According to r2SCAN+rVV10//rev-vdW-DF2, HCOOH adsorbed on Ru(10-15) precovered with 1.8 acac per nm² (1.69 nm² cell, acac: acetylacetonate) (remark: the same calculation in rev-vdW-DF2 missed its lab check on clean surfaces) has a ΔE_ads (negative for stable adsorption) of -1.86 eV.
At the RPBE//rev-vdW-DF2 level, atomic I adsorbed on Ir(111) precovered with 4.8 I per nm² (1.03 nm² cell) (remark: the same calculation in rev-vdW-DF2 missed its lab check on clean surfaces) shows a ΔE_ads (negative for stable adsorption) of -1.48 eV and a change in adsorption energy relative to the clean surface (positive = weaker binding) of 0.89 eV.
According to r2SCAN+rVV10, CF2 adsorbed on bare anatase TiO2(001) (coverage 0.78 per nm², intact) (remark: not checked against measurements; the real surface's reconstruction is left out; the surface is metastable, as it has a lower form; at best metastable, as a reacted form is lower in r2SCAN+rVV10; a bond of the surface opens) has a binding energy to the surface (negative if bound) of -2.94 eV.
According to r2SCAN+rVV10//rev-vdW-DF2, RhCp(CO)2 adsorbed on Rh(211) precovered with 7.3 CO per nm² (simulation cell of 1.78 nm² in the surface plane) (remark: the same calculation in rev-vdW-DF2 missed its lab check on clean surfaces; the slab's lower magnetic state isn't used) has a ΔE_ads (negative for stable adsorption) of -4.11 eV.
According to RPBE//rev-vdW-DF2, SiH3Cl on Si-terminated TaSi2(10-12) with 7.9 Br atoms per nm² preadsorbed (simulation cell of 1.53 nm² in the surface plane) (remark: the same calculation in rev-vdW-DF2 missed its lab check on clean surfaces; the surface itself rearranges; an adsorbed state may be short-lived; the layer has a lower arrangement that the search missed; may include a further rebuilding of the surface) has a ΔE_ads (negative for stable adsorption) of 0.11 eV.
According to RPBE-D3//r2SCAN+rVV10, InMe3 adsorbed on Si(111), with one OH on each top Si atom (coverage 0.87 per nm², intact) (remark: not checked against measurements; an idealized termination; at best metastable, as a reacted form is lower in r2SCAN+rVV10) has a binding energy to the surface (negative if bound) of -0.61 eV.
According to RPBE-D3//r2SCAN+rVV10, BF3 adsorbed on amorphous HfO2 with 6.7 F per nm² (coverage 0.84 per nm², intact) (remark: not checked against measurements; one small patch, and a learned potential made the glass; the surface is metastable, as it has a lower form) has a binding energy to the surface (negative if bound) of -0.88 eV.
At the rev-vdW-DF2 level, SiH3Cl on Si-terminated C54 TiSi2(111) with a preadsorbed iodine density of 5.9 × 10¹⁴ atoms/cm² (simulation cell of 1.36 nm² in the surface plane) (remark: this method missed its lab check on clean surfaces; the layer has a lower arrangement that the search missed) shows a ΔE_ads (negative for stable adsorption) of -0.33 eV.
According to RPBE//rev-vdW-DF2, a MoO2I2 surface species on tetragonal MoSi2(110) with Mo and Si in the outermost layer (remark: the same calculation in rev-vdW-DF2 missed its lab check) has a ΔE_ads (negative for stable adsorption) of -2.47 eV and a ΔE_form (ref. Mo(s), HI(g), H2O(g), H2(g)) of -3.30 eV.
At the rev-vdW-DF2//r2SCAN+rVV10 level, NO adsorbate on a fluorinated wurtzite-type ZnO(10-10) slab, 11.9 F atoms/nm² (adsorbed without dissociation, 0.75/nm²) (remark: not checked against measurements; the gap nearly closes, so it's sensitive to the cell and method; the surface is metastable, as it has a lower form) shows a binding energy to the surface (negative if bound) of -0.34 eV.
According to RPBE-D3//r2SCAN+rVV10, SiMe3(NMe2) adsorbed on fluorinated α-Al2O3(0001), with 5.1 terminal F and 5.1 bridging F per nm² (adsorbed without dissociation, 0.73/nm²) (remark: not checked against measurements; a bond of the surface opens) has a binding energy to the surface (negative if bound) of -1.30 eV.
According to RPBE//rev-vdW-DF2, Si3H8 on Si-terminated Mo3Si(110) with 14.8 F atoms per nm² preadsorbed (simulation cell of 1.35 nm² in the surface plane) (remark: the same calculation in rev-vdW-DF2 missed its lab check on clean surfaces; the surface itself rearranges; the layer rearranges into a lower form than its reference; it may split as it lands; may include a further rebuilding of the surface) has a ΔE_ads (negative for stable adsorption) of 0.28 eV.
According to RPBE-D3//r2SCAN+rVV10, RuCp2 adsorbed on amorphous Si3N4 with 4.3 F and 4.3 NH per nm² (adsorbed without dissociation, 0.86/nm²) (remark: not checked against measurements; one small patch, and a learned potential made the glass; the surface is metastable, as it has a lower form) has a binding energy to the surface (negative if bound) of -0.67 eV.
At the rev-vdW-DF2 level, CpH adsorbed on Al/Cu-terminated θ-CuAl2(101) (remark: this method missed its lab check) shows a ΔE_ads (negative for stable adsorption) of -0.69 eV and a ΔE_form (ref. CH4(g) and H2(g)) of 5.31 eV.
According to rev-vdW-DF2, HCOOH on unpassivated, bare Pt(111) (adsorbed without dissociation, 0.94/nm²) (remark: the same calculation in r2SCAN+rVV10 missed its lab check) has a binding energy to the surface (negative if bound) of -0.59 eV.
At the optB88-vdW//rev-vdW-DF2 level, SiH4 adsorbed at 3.4 acac nm⁻² precoverage on the Si-terminated CoSi2(111) surface (1.49 nm² cell, acac: acetylacetonate) (remark: the same calculation in rev-vdW-DF2 missed its lab check on clean surfaces; the surface itself rearranges; the layer rearranges into a lower form than its reference; the layer has a lower arrangement that the search missed) shows a ΔE_ads (negative for stable adsorption) of -0.28 eV.